First-principles data

r2SCAN predicts that ordered CsNa0.5Li0.5Se in P-4m2, no. 115 has an E_f of -1.34 eV/atom.

MS0 predicts that CaAg2Se2 in I4/mmm, no. 139 (same cell size and shape as SrAg2Se2) has an optical absorption threshold at 10 per micron of 1.706 eV, a power reflection coefficient at 589 nm of 33.46 %, a refractive index at a wavelength of 589 nm of 3.323, a 589 nm extinction coefficient of 1.135, a refractive index at a wavelength of 193 nm of 1.995 and a 193 nm extinction coefficient of 1.818.

HSE06 gives Sc2PdSi2 in P4/mbm, no. 127 an E_f of -1.04 eV/atom.

vdW-DF2 predicts that ordered In0.5Ga0.5As0.25Sb0.75 in Pmm2, no. 25 has an average volume per atom of 34.6 Å³/atom.

PBEsol gives ordered W0.5Mo0.5SiC2 in P3m1, no. 156 (+1% uniaxial strain parallel to [0001]) an average volume per atom of 11.4 Å³/atom.

SevenNet-0 (machine-learned potential) gives Mn7Ir in I4/mmm, no. 139 an isotropic shear modulus μ (Hill approximation) of 60.86 GPa, an aggregate Young's modulus Y (VRH) of 174.5 GPa, a C11 of 480.3 GPa, a C12 of 410.5 GPa, a C13 of 427.5 GPa and a C33 of 438.7 GPa.

PBEsol gives Zr2VZn in P4/mmm, no. 123 (remark: without LO-TO splitting) a highest-frequency Γ mode without LO–TO splitting of 222 1/cm.

PBEsol gives ordered Hf0.5Zr0.5O2 in Pc, no. 7 (under biaxial strain of +1% in the (001) plane) a min. optical phonon freq. at Γ (imag. as negative) of 120.9 1/cm, a one-third of the trace of the high-frequency dielectric tensor of 5.331 and a polarization-averaged long-wavelength refractive index of 2.309.